Simulation summary

According to r2SCAN+rVV10//rev-vdW-DF2, the reaction Ir(MeCp)(cod)* → Ir(cyclo[CCH2CH2CHCHCH2CH2CH])(MeCp)* + H* on Ir(211) precovered with 7.7 NH per nm² (1.82 nm² cell, cod: 1,5-cyclooctadiene) (remark: the same calculation in rev-vdW-DF2 missed its lab check on clean surfaces' barriers; DFT didn't follow the whole path; it binds differently on the clean surface) has a ΔE$_a$,app (covered − clean), with gas-phase reference states of 3.90 eV.
At the rev-vdW-DF2 level, SiH$_3$Cl* dissociation into SiH$_2$Cl* and H* on Si-terminated Mo$_3$Si(110) with 5.9 preadsorbed I atoms per nm² (1.35 nm² cell) (remark: this method missed its lab check on clean surfaces' barriers; the layer rearranges into a higher form than its reference, and a lower one may exist; getting through the layer probably has a higher barrier; it binds differently on the clean surface) shows a ΔE$_a$,app (covered − clean), with gas-phase reference states of 1.89 eV.
At the optB88-vdW//rev-vdW-DF2 level, the decomposition of CH$_3$OH* to CH$_2$OH* + H* over Ru(0001) in the presence of coadsorbed cyclopentadienyl (Cp) at 1.3 nm⁻² (1.59 nm² cell) (remark: the same calculation in rev-vdW-DF2 missed its lab check on clean surfaces' barriers; the clean surface's cell may differ in width) shows a ΔE$_a$,app (covered − clean), with gas-phase reference states of 0.10 eV.
At the rev-vdW-DF2 level, the elementary step CH$_3$OH(ad) → CH$_3$O(ad) + H(ad) on acac-modified Rh(111) (ligand density 1.9 nm⁻²) (1.57 nm² cell, acac: acetylacetonate) (remark: this method missed its lab check on clean surfaces' barriers; the barrier may be too high, as the path starts above the reactants' lowest state; the clean surface's cell may differ in width) shows a ΔE$_a$,app (covered − clean), with gas-phase reference states of -0.01 eV.